SrMgSbCl (No. 166) | r2SCAN+rVV10 (remark: or more) | maximum eigenvalue of the hole effective-mass tensor 50 m_e
Rb<sub>4</sub>CdW<sub>2</sub>O<sub>6</sub>F<sub>6</sub> (No. 166) | r2SCAN+rVV10 | net spin moment 0.00 Bohr magnetons per atom
wolframite-type InVO<sub>4</sub> (No. 13) | r2SCAN | theoretical density 5.79 g/cm³ | decomposition energy (negative if stable) 57 meV per atom | cohesive energy 5.30 eV per atom; vs expt.: InVO4 (phase not stated): density = 4.61 g/cm³ (crystalline phase)
AuGa (No. 62) | r2SCAN | elastic shear modulus 28 GPa | elastic modulus 77 GPa
BeHgSi<sub>2</sub>As<sub>4</sub>(100) (No. 82) | r2SCAN+rVV10 | ionization energy 5.16 eV
InSe (Pnnm) | r2SCAN+rVV10 | theoretical density 6.06 g/cm³ | decomposition energy (negative if stable) 16 meV per atom | cohesive energy 3.30 eV per atom; vs expt.: InSe (phase not stated): density = 5.55 g/cm³
Rb<sub>2</sub>La<sub>2</sub>Ti<sub>3</sub>O<sub>10</sub> (No. 14) | r2SCAN | net spin moment 0.00 Bohr magnetons per atom
TlMg5Cd2InSe8 (P2/m) | r2SCAN | B<sub>0</sub> 45 GPa
KBa<sub>7</sub>Hf<sub>8</sub>N<sub>16</sub> (No. 166) | r2SCAN | elastic shear modulus 90 GPa | elastic modulus 225 GPa
Nd<sub>2</sub>Re<sub>3</sub>B<sub>6</sub> (No. 15) | r2SCAN | formation energy per atom -0.51 eV per atom
ZrAuGa (No. 187) | r2SCAN | net spin moment 0.00 Bohr magnetons per atom
Ta4MoC5 (I4/m) | r2SCAN | V/N 11.0 Å³ per atom
Sc8C2N3 (C2/m), (20-1) surface | r2SCAN | surface formation energy 1.29 J/m²
Rh<sub>2</sub>WO<sub>6</sub> (No. 87) | r2SCAN | B<sub>0</sub> 119 GPa
YAgSn<sub>2</sub>(111) (No. 123), sites: 1 | RPA, on RPBE's structures | RPA adsorption energy of H 0.07 eV | RPA adsorption energy of CO -0.68 eV | RPA relative adsorption energy E<sub>ad</sub>(H) − E<sub>ad</sub>(CO) 0.75 eV
Li2CaMgAl2N4 (Pc) | r2SCAN | electronic contribution to the dielectric constant from r2SCAN 4.57
CsPd<sub>9</sub>Sb<sub>4</sub> (No. 140), nonmagnetic calculation | r2SCAN | V/N 19.4 Å³ per atom
Y<sub>2</sub>Pd (No. 139) | r2SCAN (remark: the magnetic order is undecided) | net spin moment 0.38 Bohr magnetons per atom
Zr<sub>25</sub>O<sub>30</sub>SeS<sub>19</sub>(001) (No. 79) | r2SCAN | surface formation energy 0.41 J/m²
IrPt3Si2 (I-42d), (100) surface | r2SCAN | surface formation energy 2.10 J/m²
CaBe<sub>2</sub>N<sub>2</sub> (No. 140) | r2SCANh | computed electronic band gap 2.42 eV
KAlSiTeSe<sub>3</sub> (No. 1) | the study of doping limits (r2SCAN+rVV10, against HSE06's band edges) | p-type doping limit relative to the valence band maximum 0.88 eV | n-type doping limit below the CBM 0.78 eV | lower of the n-type and p-type doping limits 0.78 eV
LiAl<sub>2</sub>AsS<sub>2</sub> (No. 119), phosphorus substituting for sulfur | r2SCAN+rVV10, against HSE06's band edges | donor depth below E<sub>c</sub> 2.45 eV | acceptor ionisation energy (E<sub>A</sub> − E<sub>V</sub>) 1.33 eV | ionisation energy of the defect's deepest level with respect to the closer band edge 1.33 eV | acceptor PL peak energy 1.01 eV | classical capture barrier height in the configuration coordinate diagram 0.56 eV
TiFePt<sub>2</sub> (No. 139) | r2SCAN | theoretical density 14.20 g/cm³ | decomposition energy (negative if stable) -22 meV per atom | cohesive energy 5.94 eV per atom | D(E<sub>F</sub>) 0.53 per eV per atom
ZnTiN2 (Pna21) | G0W0 with spin-orbit coupling | computed electronic band gap 3.61 eV
ordered Sr<sub>0.5</sub>Ca<sub>0.5</sub>Te<sub>0.5</sub>Se<sub>0.5</sub> (No. 129) | the study of doping limits (r2SCAN+rVV10, against HSE06's band edges) | n-type doping limit below the CBM -1.27 eV | p-type doping limit relative to the valence band maximum -0.50 eV | max(n-type doping limit below CBM, p-type doping limit above VBM) -0.50 eV
Sr<sub>3</sub>P<sub>2</sub>O(210) (No. 127) | r2SCAN (remark: may be polar) | surface formation energy 0.88 J/m²
KAlSi3O8 (P-1) | PBEsol | computed smallest direct gap 5.04 eV
InVTe<sub>2</sub>O<sub>8</sub> (No. 14) | r2SCAN+rVV10 | elastic shear modulus 33 GPa | elastic modulus 81 GPa
Na<sub>2</sub>Cr<sub>2</sub>O<sub>7</sub> (No. 147) | HSE06 | computed smallest direct gap 2.88 eV
AgCd2AlS4 (Pmn21) | HSE06 | computed electronic band gap 2.65 eV
AgHg<sub>2</sub>Nb<sub>3</sub>O<sub>10</sub> (No. 156) | HSEsol | computed band-gap energy (incl. SOC) 1.55 eV | theoretical density 7.49 g/cm³